Sr4HfPbO8 [P2/m] by hybrid DFT (HSE06) -> theoretical VBM–CBM gap 3.5 eV
ordered Si$_{0.5}$Sn$_{0.5}$ [P6$_3$mc, No. 186] by DSH -> theoretical VBM–CBM gap 0.9 eV